DFT results

Formula & Symmetry & Case & Theory & Remark & Result \\
\hline
otherwise bare Si(001)-(2×1) & - & reaction AsH2* → AsH* + H* (decomposition of an adsorbed fragment; the group's H moves to a surface Si atom that is two bonds from its site, and its As atom bonds to a surface Si atom that is two bonds from its site) at the two atoms of one dimer (Si-AsH2 and Si-H), surface supercell of 2.36 nm² & rev-vdW-DF2//r2SCAN+rVV10 & not checked against measurements; a bare dimer is flat rather than buckled in some state & reaction energy to the product, at the best site found -0.81 eV \\
baddeleyite-type HfO$_{2}$ & - & Au-for-Hf substitution (AuHf), overall spin moment 1 μB when the defect charge is -4, 0 μB when it is -5 & HISS & it has rearranged away from the named sites; one charge is never the lowest (negative U); an unsure charge correction; the host also self-traps holes; such barriers missed their lab check, and real ones can be far lower & Marcus barrier for hole capture in charge state -5 2.27 eV \\
atomic H overlayer on the Al-Ir co-terminated (110) face of IrAl & - & A = 1.02 nm² & rev-vdW-DF2 & - & surface work function at 15.6 adsorbates/nm² 3.89 eV; Bader net charge per adsorbed species (mean) at 15.6/nm² -0.22 e; surface work function at 17.6 adsorbates/nm² 4.77 eV; Bader net charge per adsorbed species (mean) at 17.6/nm² -0.26 e; surface work function at 21.5 adsorbates/nm² 5.12 eV; Bader net charge per adsorbed species (mean) at 21.5/nm² -0.28 e \\
amorphous InZnO_x (In/Zn = 1/1) & - & O atom (bonded to 4 In at 2.14 to 2.36 Å), quenched sample no. 1, free of defects & LAK on r2SCAN geometries & such values missed their lab check; a learned potential made the glass & ¹⁷O NMR quadrupolar coupling parameter C_Q 2.56 MHz \\
the second transition state in the aqueous cleavage of the Si-Ge bond of SiH2F-GeH3 (a cluster model of SiGe) by F⁻ & - & 3 further explicit waters, etchant at 1 mol/L, associative path; at this point: Si-O forms & ωB97M-V/SMD//B3LYP-D4 & - & Wiberg bond index of the Si–Ge bond to the leaving group 0.73; IAO-derived charge of the silicon center 1.16 e; q$_{IAO}$(leaving Ge) -0.01 e; WBI of the forming Si–O bond 0.17 \\
4H-SiC & - & Cr-for-Si substitution (CrSi), k configuration on the Si sublattice, M(q = -1) = 3 μ_B, M(q = -2) = 4 μ_B & HSE06 & such values missed their lab check & E$_{rel}$ (q = -1, from the q = -2 geometry) 0.34 eV; Huang–Rhys factor on the q = -1 potential energy surface, starting from the q = -2 structure 4.2; effective harmonic phonon energy of the q = -1 potential energy curve in the -1/-2 configuration coordinate diagram 72 meV; E$_{rel}$ (q = -2, from the q = -1 geometry) 0.33 eV; Huang–Rhys factor on the q = -2 potential energy surface, starting from the q = -1 structure 4.2; effective harmonic phonon energy of the q = -2 potential energy curve in the -1/-2 configuration coordinate diagram 70 meV \\
gaseous CoClI & - & - & ωB97X-D3(BJ) & - & μ$_{tot}$ 0.71 D \\
Hf$_{0.5}$Zr$_{0.5}$O$_{2}$ (polar orthorhombic Pca2₁) doped with Sr on 3.12% of the cation sublattice and charge-balanced by vacancies on 1.56% of O sites & - & single-domain (111) epitaxial film at +1% in-plane biaxial strain, single Zr$_{16}$Hf$_{15}$SrO$_{63}$ SQS, 1 ∥ long axis, 3 ∥ polarization defined relative to the fluorite phase & r2SCAN+rVV10 & not checked against measurements & elastic stiffness constant C$_{44}$ 86 GPa; elastic stiffness constant C$_{55}$ 78 GPa; elastic stiffness constant C$_{66}$ 112 GPa \\
clean Ru(0001) vs. methylated amorphous SiO$_{2}$ as a proxy for SiOCH, with Si-CH$_{3}$ and OH densities of 2.8 and 1.4 nm⁻² & - & initial uptake of bis(cyclopentadienyl)ruthenium after the inhibitor (dimethylamino)trimethylsilane (100 Pa; a full layer wherever it stays), precursor pressure of 10 Pa & transition-state theory on optB88-vdW//r2SCAN+rVV10 (no better than guessing on published processes) & r2SCAN+rVV10 missed its lab check on sticking probabilities; first steps on ideal surfaces, not a film's selectivity; one patch of a glass that a learned potential made; the slab may have a lower form; this approach missed its lab check on selectivity; uptake on Ru(0001) may be too high & orders of magnitude by which uptake on Ru(0001) is faster than on SiOCH at 150 °C 22.4; orders of magnitude by which uptake on Ru(0001) is faster than on SiOCH at 250 °C 17.2; orders of magnitude by which uptake on Ru(0001) is faster than on SiOCH at 350 °C 13.8 \\
reduced-density amorphous InGaZnO$_{4}$ (ρ = 4.75 g cm⁻³) & - & In atom (neighbours O at 2.07, 2.15 and 2.23 Å; nearest metal Zn at 3.19 Å; 2.91 Å from the defect) with the most spin in its sphere at an O vacancy holding one H (charge 0; as H on metal; the missing O was bonded to 2 In, 1 Ga and 1 Zn; nearest metals Zn at 2.0 Å, Ga at 2.2 Å, In at 2.6 Å, In at 2.9 Å and Ga at 3.2 Å) & r2SCAN & not checked against measurements; a learned potential made the glass; this method's Ga and In couplings were 30 to 70% too small in two measured radicals; the isotropic part lacks core polarization; this form is never the stable one in HSE06 & isotropic hyperfine parameter a for In-115 6962 MHz; principal hyperfine parameter A$_{ii}$ of ¹¹⁵In (smallest in magnitude) 6872 MHz; A$_{mid}$(¹¹⁵In) (hyperfine principal value of intermediate magnitude) 6876 MHz; principal hyperfine parameter A$_{ii}$ of ¹¹⁵In (largest in magnitude) 7139 MHz \\
gas-phase reaction BeMe2 → BeMe + Me & - & - & a collision-limit estimate on ωB97M(2)//PBE0-D3(BJ) & not checked against measurements & upper bound on log10(k∞/s⁻¹) at 200 °C -25.4; upper bound on log10(k∞/s⁻¹) at 300 °C -17.9; upper bound on log10(k∞/s⁻¹) at 400 °C -12.6 \\
cubic Cu & Fm-3m, #225 & Te substituting for Cu at the unstable stacking fault for 1/6[11-2] slip on (111) & PBEsol on r2SCAN geometries & not checked against measurements & ΔE$_{seg}$ (site adjacent to the fault plane, nearest position, negative = segregation favored) -0.218 eV \\
amorphous In-Ga-Zn-O (In:Ga:Zn = 3:1:1) & - & O atom (neighbours Ga at 1.88 Å (which has 4 O), In at 2.10 Å (4 O), In at 2.12 Å (5 O); 2.56 Å from the defect) at an O vacancy (charge +2; the missing O was bonded to 3 In; nearest metals In at 2.6 Å, In at 2.6 Å, In at 2.7 Å, In at 3.1 Å and In at 3.5 Å), 1 eV broadening, energies calibrated against the measured ZnO peak & r2SCAN with half a core hole & such values missed their lab check; a learned potential made the glass & rising-edge energy at 0.25 Mb in the O K-edge absorption spectrum 531.52 eV; center of gravity of the O K-edge absorption from 528 to 548 eV 538.47 eV; position of the 1st of 3 absorption peaks at the O K edge 534.4 eV; energy position of oxygen K-edge XANES peak 2 of 3 539.7 eV; E$_{peak}$ (O K-edge absorption, peak 3 of 3) 541.9 eV \\
N_O in amorphous In-Ga-Zn-O (In:Ga:Zn = 5:1:6) & - & O site with Zn–O bonds of 2.02 and 2.24 Å and In–O bonds of 2.14 and 2.36 Å before substitution & r2SCAN & a learned potential made the glass; not checked against measurements, and a related check on crystals missed; one site in one model & transition level ε(1+/1-) measured from the VBM 1.07 eV \\
bare Ru(0001) surface & - & reaction AlCl3 → AlCl2* + Cl* at a full inhibitor layer of aniline (bound by aniline → C6H6N* + ½ H2; 1.9 per nm²), supercell area of 1.57 nm² & optB88-vdW//r2SCAN+rVV10 & not checked against measurements & final-state energy with products adsorbed, relative to reactants at infinite separation -3.33 eV \\
cubic PtAl$_{2}$ & Fm-3m, #225 & cubic fluorite phase, [111] tensile loading, zero lateral and shear stresses & r2SCAN & - & minimum eigenvalue of the acoustic tensor at 10% tensile strain 7.0 GPa; minimum eigenvalue of the acoustic tensor at 15% tensile strain 0.8 GPa \\
a free-standing (011) film of 8 cation layers cut from polar orthorhombic (Pca21) ZrO2 & - & polar axis c, with 2 H2O taken up on each face per 38 Å² cell & r2SCAN+rVV10 & not checked against measurements; it may have no barrier to the lower form; only metastable & mean cation–O bond length for 3-coordinate O on the positively polarized surface 2.12 Å; average Bader charge of 3-fold coordinated O on the positive polar surface -1.31 e; mean bond length ⟨d⟩ between OH and its 1 cation neighbour on the face with positive bound charge 2.09 Å; avg. Bader partial charge of OH (bound to 1 cation, positive polar surface) -0.71 e; ⟨d(M–OH)⟩ for μ_2-OH on the P+ face 2.22 Å; average net Bader charge of 2-fold cation-coordinated OH at the positive polar surface -0.72 e \\
cubic W & Im-3m, #229 & under [111] uniaxial compressive stress & r2SCAN & - & stored elastic energy at 0.8% strain in compression 1.3 meV per atom; stored elastic energy at 2% strain in compression 8.6 meV per atom; stored elastic energy at 4% strain in compression 36.6 meV per atom; stored elastic energy at 6% strain in compression 88.9 meV per atom; stored elastic energy at 8% strain in compression 171.1 meV per atom; stored elastic energy at 10% strain in compression 289.3 meV per atom \\
coherent epitaxial Rh layer on clean MgO(100) & - & 2 ML & r2SCAN+rVV10 & - & electronic work function (EWF) 4.37 eV; minimum first-layer–substrate O distance 2.30 Å; Bader charge per atom in the first layer -0.11 e; magnitude of the topmost atomic layer's Hirshfeld magnetic moment per atom (spin only) 1.61 μB; d-band center of the top layer relative to the Fermi level -1.86 eV \\
P-site-doped InP (F-43m) with 6.1×10²⁰ Ge atoms per cm³ (3.12% of that sublattice) & - & non-SOC calculation, ordered array of charge-neutral dopants, undoped r2SCAN+rVV10 cell parameters & r2SCAN & the same calculation in HSE06 missed its lab check & absorption-edge blueshift 0.191 eV; m*$_{opt}$ (holes) 0.513 mₑ; intraband plasma frequency 1.28 eV \\
GaN (P63mc) with Cd on 1.39% of the Ga sites (6.1×10²⁰ cm⁻³) & - & periodic array of neutral dopants, at the undoped r2SCAN lattice, no spin-orbit coupling & LAK on r2SCAN geometries & not checked against measurements & computed bandgap of the undoped material 2.699 eV \\
wurtzite GaN with 12.5% Mg and 4.17% Mo on the cation sublattice & - & cell and ions relaxed to zero stress, one Ga$_{40}$Mg$_{6}$Mo$_{2}$N$_{48}$ SQS cell, single ferroelectric domain & PBEsol & not checked against measurements & e$_{33}$ 0.96 C/m²; e$_{31}$ -0.42 C/m²; e$_{15}$ -0.25 C/m²; e31,f -0.71 C/m² \\
N in place of O at the head-to-tail 90° domain wall on (011) in polar orthorhombic (Pca21) HfO2 & - & a twin that exchanges b and c, by the operation (a,c,b), charge -1, defect at (0.25, 0.75, 0.25) of the non-polar parent's cell, O site 3-fold in one domain and 4-fold in the other, one defect per 74 Å² of wall, wall moving with oxygen staying in its cation tetrahedron & r2SCAN on r2SCAN+rVV10 geometries & not checked against measurements & intrinsic domain-wall motion barrier (no defect) for the same wall area 0.064 eV \\
zinc-blende CdS & F-43m, #216 & P-for-Cd substitution (PCd) & r2SCAN with HSE06 band edges & a further charge may be stable & highest stable charge state 3 e; lowest stable net charge 1 e \\